Computed values

crystal	system	method	remark	result
freestanding (-111)-oriented monoclinic ZrO2 (P21/c) thin film with a thickness of 5 cation layers	added O coverage of 4 per 44 Å² on each face, bound as peroxide	one-shot HSE06 on r²SCAN+rVV10 orbitals and geometries	not checked against measurements	surface energy (mean of both faces, relative to the crystal and free O2 at 0 K) 2.17 J/m2; energy measured from the monoclinic (P21/c) bulk and a reservoir of free O2 at 0 K 602.6 meV per cation; peroxide formation energy per added O, referenced to the clean slab and O2 (negative = exothermic) 0.784 eV; Δ(E_vac − E_VBM) relative to the bare film (bulk VBM, mean of the two faces) 1.65 eV
unsupported 6-cation-layer (100) slab cleaved from ferroelectric o-HfO2 (Pca21)	polar axis along c, 2 H2O adsorbed on each surface per 25 Å² cell	HSE06 on r²SCAN+rVV10 geometries	the same calculation in r2SCAN+rVV10 missed its lab check	surface energy (mean of both faces, relative to the crystal and free H2O at 0 K) 0.02 J/m2; average adsorption energy E_ads per H2O molecule, referenced to the clean slab (negative if favourable) -1.187 eV
unsupported 6-cation-layer (010) slab cleaved from ferroelectric o-Hf0.5Zr0.5O2 (Pca21)	c-axis polarization, alternating hafnium and zirconium planes, H2O uptake of 3 per 27 Å² per side	HSE06 on r²SCAN+rVV10 geometries	the same calculation in r2SCAN+rVV10 missed its lab check	surface energy (mean of both faces, relative to the crystal and free H2O at 0 K) -0.28 J/m2; average adsorption energy E_ads per H2O molecule, referenced to the clean slab (negative if favourable) -1.162 eV